{"formula": "Ca1 In4 Rh1", "sg": "Pmma", "case": "crystal structure from r²SCAN, cell edges b, c, a in order of increasing length", "xc": "LAK + Boltzmann transport with a constant mean free path", "remark": "the same calculation in r2SCAN missed its lab check", "ordinary Hall effect (OHE) coefficient in a weak a-axis magnetic field at 295 K (negative for electrons) [×10⁻¹⁰ m³/C]": 7.24, "ordinary Hall coefficient R_0 at 295 K in a weak field parallel to b (negative for electron-like carriers) [×10⁻¹⁰ m³/C]": 3.30, "weak-field ordinary Hall constant at 295 K for a c-axis field (positive if hole-like) [×10⁻¹⁰ m³/C]": 9.54, "ordinary R_H at 295 K (low-field limit, directional average, negative if electron-like) [×10⁻¹⁰ m³/C]": 6.69}
{"formula": "L12 YPt₃", "case": "r2SCAN-optimized geometry", "xc": "PBEsol + Boltzmann transport with a constant mean free path", "remark": "the same calculation in r2SCAN missed its lab check", "ordinary R_H at 295 K (low-field limit, negative if electron-like) [×10⁻¹⁰ m³/C]": 3.24}
{"formula": "CsCl-type YTl", "sg": "Pm3̄m", "case": "r2SCAN-optimized geometry", "xc": "r2SCAN+SOC + Boltzmann transport with a constant relaxation time", "remark": "the same calculation in r2SCAN missed its lab check on Hall coefficients for a constant mean free path", "ordinary R_H at 295 K (low-field limit, negative if electron-like) [×10⁻¹⁰ m³/C]": -9.85}
{"formula": "In1 Ru1 Sc2", "sg": "P4/mmm", "case": "r2SCAN-optimized geometry", "xc": "PBEsol + Boltzmann transport with a constant mean free path", "remark": "the same calculation in r2SCAN missed its lab check", "ordinary Hall effect (OHE) coefficient in a weak a-axis magnetic field at 295 K (negative for electrons) [×10⁻¹⁰ m³/C]": 3.22, "weak-field ordinary Hall constant at 295 K for a c-axis field (positive if hole-like) [×10⁻¹⁰ m³/C]": 8.68, "ordinary R_H at 295 K (low-field limit, directional average, negative if electron-like) [×10⁻¹⁰ m³/C]": 5.04}
{"formula": "Ga1 Pt3", "sg": "P4/mbm", "case": "r2SCAN-optimized geometry", "xc": "r2SCAN+SOC + Boltzmann transport with a constant mean free path", "remark": "the same calculation in r2SCAN missed its lab check; the mean Hall coefficient's sign depends on the scattering that is assumed", "ordinary Hall effect (OHE) coefficient in a weak a-axis magnetic field at 295 K (negative for electrons) [×10⁻¹⁰ m³/C]": -1.25, "weak-field ordinary Hall constant at 295 K for a c-axis field (positive if hole-like) [×10⁻¹⁰ m³/C]": 1.91, "ordinary R_H at 295 K (low-field limit, directional average, negative if electron-like) [×10⁻¹⁰ m³/C]": -0.195}
{"formula": "Cu1 La1 Sb2", "sg": "P4/nmm", "case": "r2SCAN-optimized geometry", "xc": "PBEsol + Boltzmann transport with a constant relaxation time", "remark": "the same calculation in r2SCAN missed its lab check on Hall coefficients for a constant mean free path; without dispersion, so weakly bound layers or chains may lie too far apart; the mean Hall coefficient's sign depends on the scattering that is assumed; so anisotropic that a polycrystal's value can lie far from the mean", "ordinary Hall effect (OHE) coefficient in a weak a-axis magnetic field at 295 K (negative for electrons) [×10⁻¹⁰ m³/C]": -3.58, "weak-field ordinary Hall constant at 295 K for a c-axis field (positive if hole-like) [×10⁻¹⁰ m³/C]": 1.08, "ordinary R_H at 295 K (low-field limit, directional average, negative if electron-like) [×10⁻¹⁰ m³/C]": -2.03}
{"formula": "Co2 Ga7 Mg3", "sg": "C2/c", "case": "r²SCAN meta-GGA geometry, axes labelled b, c, a from longest to shortest", "xc": "HSE06 + Boltzmann transport with a constant relaxation time", "remark": "the same calculation in r2SCAN missed its lab check on Hall coefficients for a constant mean free path; so anisotropic that a polycrystal's value can lie far from the mean", "ordinary R_H at 295 K (low-field limit, directional average, negative if electron-like) [×10⁻¹⁰ m³/C]": 3.81}
{"formula": "Ba3 Ge2 N2", "sg": "P2₁/m", "case": "after r2SCAN structural relaxation, unit cell with b < a < c", "xc": "r2SCAN + Boltzmann transport with a constant relaxation time", "remark": "this method missed its lab check on Hall coefficients for a constant mean free path; without dispersion, so weakly bound layers or chains may lie too far apart; a component's sign depends on the scattering that is assumed; so anisotropic that a polycrystal's value can lie far from the mean; numerically unsure, as it hardly conducts in one direction", "ordinary R_H at 295 K (low-field limit, directional average, negative if electron-like) [×10⁻¹⁰ m³/C]": -10.9}
{"formula": "La3Pt4Zn4", "sg": "Immm", "case": "r2SCAN structure, axes a < b < c", "xc": "r2SCAN + Boltzmann transport with a constant relaxation time", "remark": "this method missed its lab check on Hall coefficients for a constant mean free path; the mean Hall coefficient's sign depends on the scattering that is assumed; so anisotropic that a polycrystal's value can lie far from the mean", "ordinary Hall effect (OHE) coefficient in a weak a-axis magnetic field at 295 K (negative for electrons) [×10⁻¹⁰ m³/C]": 5.48, "ordinary Hall coefficient R_0 at 295 K in a weak field parallel to b (negative for electron-like carriers) [×10⁻¹⁰ m³/C]": -0.509, "weak-field ordinary Hall constant at 295 K for a c-axis field (positive if hole-like) [×10⁻¹⁰ m³/C]": -0.388, "ordinary R_H at 295 K (low-field limit, directional average, negative if electron-like) [×10⁻¹⁰ m³/C]": 1.53}
{"formula": "Al1 Au1 Y1", "sg": "Pnma", "case": "after r2SCAN structural relaxation, unit cell with b < a < c", "xc": "PBEsol + Boltzmann transport with a constant relaxation time", "remark": "the same calculation in r2SCAN missed its lab check on Hall coefficients for a constant mean free path; a component's sign depends on the scattering that is assumed; so anisotropic that a polycrystal's value can lie far from the mean", "ordinary Hall effect (OHE) coefficient in a weak a-axis magnetic field at 295 K (negative for electrons) [×10⁻¹⁰ m³/C]": 6.51, "ordinary Hall coefficient R_0 at 295 K in a weak field parallel to b (negative for electron-like carriers) [×10⁻¹⁰ m³/C]": 3.15, "weak-field ordinary Hall constant at 295 K for a c-axis field (positive if hole-like) [×10⁻¹⁰ m³/C]": 2.96, "ordinary R_H at 295 K (low-field limit, directional average, negative if electron-like) [×10⁻¹⁰ m³/C]": 4.21}
{"formula": "L12 MgAg₃", "xc": "PBEsol + Boltzmann transport with electron-phonon scattering", "remark": "the same calculation in r2SCAN missed its lab check on Hall coefficients for a constant mean free path", "ordinary R_H at 295 K (low-field limit, negative if electron-like) [×10⁻¹⁰ m³/C]": -0.406, "lattice-scattering-limited Hall mobility at 295 K [cm² V⁻¹ s⁻¹]": 14}
{"formula": "As4 Mg1 Rh6", "sg": "P6̄m2", "case": "r2SCAN-optimized geometry", "xc": "r2SCAN + Boltzmann transport with a constant relaxation time", "remark": "this method missed its lab check on Hall coefficients for a constant mean free path", "ordinary Hall effect (OHE) coefficient in a weak a-axis magnetic field at 295 K (negative for electrons) [×10⁻¹⁰ m³/C]": 0.680, "weak-field ordinary Hall constant at 295 K for a c-axis field (positive if hole-like) [×10⁻¹⁰ m³/C]": 4.34, "ordinary R_H at 295 K (low-field limit, directional average, negative if electron-like) [×10⁻¹⁰ m³/C]": 1.90}
{"formula": "B2 TiRu", "sg": "Pm3̄m", "case": "r2SCAN-optimized geometry", "xc": "HSE06 + Boltzmann transport with a constant relaxation time", "remark": "the same calculation in r2SCAN missed its lab check on Hall coefficients for a constant mean free path", "ordinary R_H at 295 K (low-field limit, negative if electron-like) [×10⁻¹⁰ m³/C]": 7.33}
{"formula": "Ba1 Cd4 Pt2", "sg": "P4₂/mnm", "case": "r2SCAN-optimized geometry", "xc": "LAK + Boltzmann transport with a constant relaxation time", "remark": "the same calculation in r2SCAN missed its lab check on Hall coefficients for a constant mean free path", "ordinary Hall effect (OHE) coefficient in a weak a-axis magnetic field at 295 K (negative for electrons) [×10⁻¹⁰ m³/C]": 1.95, "weak-field ordinary Hall constant at 295 K for a c-axis field (positive if hole-like) [×10⁻¹⁰ m³/C]": 4.40, "ordinary R_H at 295 K (low-field limit, directional average, negative if electron-like) [×10⁻¹⁰ m³/C]": 2.77}
{"formula": "WAl12", "sg": "Im-3", "case": "r2SCAN structure", "xc": "LAK + Boltzmann transport with a constant relaxation time", "remark": "the same calculation in r2SCAN missed its lab check on Hall coefficients for a constant mean free path", "ordinary R_H at 295 K (low-field limit, negative if electron-like) [×10⁻¹⁰ m³/C]": -4.19}
{"formula": "Ca1 Ge2 Ir2", "sg": "I4/mmm", "case": "r2SCAN-optimized geometry", "xc": "PBEsol + Boltzmann transport with a constant relaxation time", "remark": "the same calculation in r2SCAN missed its lab check on Hall coefficients for a constant mean free path", "ordinary Hall effect (OHE) coefficient in a weak a-axis magnetic field at 295 K (negative for electrons) [×10⁻¹⁰ m³/C]": 3.82, "weak-field ordinary Hall constant at 295 K for a c-axis field (positive if hole-like) [×10⁻¹⁰ m³/C]": -0.258, "ordinary R_H at 295 K (low-field limit, directional average, negative if electron-like) [×10⁻¹⁰ m³/C]": 2.46}
{"formula": "η2-CuAl", "sg": "C2/m", "case": "r2SCAN structure, axes b < c < a", "xc": "PBEsol + Boltzmann transport with a constant relaxation time", "remark": "the same calculation in r2SCAN missed its lab check on Hall coefficients for a constant mean free path", "ordinary R_H at 295 K (low-field limit, directional average, negative if electron-like) [×10⁻¹⁰ m³/C]": 0.715}
{"formula": "Mg3 Pd1", "sg": "P6₃/mmc", "case": "r2SCAN-optimized geometry", "xc": "LAK + Boltzmann transport with a constant relaxation time", "remark": "the same calculation in r2SCAN missed its lab check on Hall coefficients for a constant mean free path; a component's sign depends on the scattering that is assumed", "ordinary Hall effect (OHE) coefficient in a weak a-axis magnetic field at 295 K (negative for electrons) [×10⁻¹⁰ m³/C]": 0.156, "weak-field ordinary Hall constant at 295 K for a c-axis field (positive if hole-like) [×10⁻¹⁰ m³/C]": 1.03, "ordinary R_H at 295 K (low-field limit, directional average, negative if electron-like) [×10⁻¹⁰ m³/C]": 0.448}
{"formula": "L12 Pt3Sn", "sg": "Pm-3m", "case": "r2SCAN structure", "xc": "HSE06 + Boltzmann transport with a constant relaxation time", "remark": "the same calculation in r2SCAN missed its lab check on Hall coefficients for a constant mean free path; the lattice has imaginary phonons at 295 K in one or more functionals; the mean Hall coefficient's sign depends on the scattering that is assumed", "ordinary R_H at 295 K (low-field limit, negative if electron-like) [×10⁻¹⁰ m³/C]": -9.18}
{"formula": "FeB-type hafnium monosilicide", "case": "crystal structure from r²SCAN, cell edges b, c, a in order of increasing length", "xc": "LAK + Boltzmann transport with a constant relaxation time", "remark": "the same calculation in r2SCAN missed its lab check on Hall coefficients for a constant mean free path", "ordinary Hall effect (OHE) coefficient in a weak a-axis magnetic field at 295 K (negative for electrons) [×10⁻¹⁰ m³/C]": -15.1, "ordinary Hall coefficient R_0 at 295 K in a weak field parallel to b (negative for electron-like carriers) [×10⁻¹⁰ m³/C]": -26.1, "weak-field ordinary Hall constant at 295 K for a c-axis field (positive if hole-like) [×10⁻¹⁰ m³/C]": -11.1, "ordinary R_H at 295 K (low-field limit, directional average, negative if electron-like) [×10⁻¹⁰ m³/C]": -17.5}
{"formula": "Ca2 Cd1 Pd2", "sg": "Immm", "case": "r2SCAN-relaxed structure, a < b < c", "xc": "PBEsol + Boltzmann transport with a constant relaxation time", "remark": "the same calculation in r2SCAN missed its lab check on Hall coefficients for a constant mean free path", "ordinary Hall effect (OHE) coefficient in a weak a-axis magnetic field at 295 K (negative for electrons) [×10⁻¹⁰ m³/C]": -1.06, "ordinary Hall coefficient R_0 at 295 K in a weak field parallel to b (negative for electron-like carriers) [×10⁻¹⁰ m³/C]": -0.940, "weak-field ordinary Hall constant at 295 K for a c-axis field (positive if hole-like) [×10⁻¹⁰ m³/C]": -1.34, "ordinary R_H at 295 K (low-field limit, directional average, negative if electron-like) [×10⁻¹⁰ m³/C]": -1.11}
{"formula": "Ge3 Lu3 Ru2", "sg": "Cmcm", "case": "r2SCAN-relaxed structure, a < b < c", "xc": "LAK + Boltzmann transport with a constant mean free path", "remark": "the same calculation in r2SCAN missed its lab check; so anisotropic that a polycrystal's value can lie far from the mean", "ordinary Hall effect (OHE) coefficient in a weak a-axis magnetic field at 295 K (negative for electrons) [×10⁻¹⁰ m³/C]": 3.50, "ordinary Hall coefficient R_0 at 295 K in a weak field parallel to b (negative for electron-like carriers) [×10⁻¹⁰ m³/C]": 7.01, "weak-field ordinary Hall constant at 295 K for a c-axis field (positive if hole-like) [×10⁻¹⁰ m³/C]": 8.55, "ordinary R_H at 295 K (low-field limit, directional average, negative if electron-like) [×10⁻¹⁰ m³/C]": 6.35}
{"formula": "Cu4 In1 Y1", "sg": "F4̄3m", "case": "r2SCAN-optimized geometry", "xc": "HSE06 + Boltzmann transport with a constant relaxation time", "remark": "the same calculation in r2SCAN missed its lab check on Hall coefficients for a constant mean free path; its Fermi surface is small, so slight doping could change this greatly", "ordinary R_H at 295 K (low-field limit, negative if electron-like) [×10⁻¹⁰ m³/C]": -1340}
{"formula": "Chevrel-phase AgMo₆S₈", "case": "r2SCAN-optimized geometry", "xc": "HSE06 + Boltzmann transport with a constant mean free path", "remark": "the same calculation in r2SCAN missed its lab check", "ordinary Hall effect (OHE) coefficient in a weak a-axis magnetic field at 295 K (negative for electrons) [×10⁻¹⁰ m³/C]": -4.08, "weak-field ordinary Hall constant at 295 K for a c-axis field (positive if hole-like) [×10⁻¹⁰ m³/C]": -3.12, "ordinary R_H at 295 K (low-field limit, directional average, negative if electron-like) [×10⁻¹⁰ m³/C]": -3.76}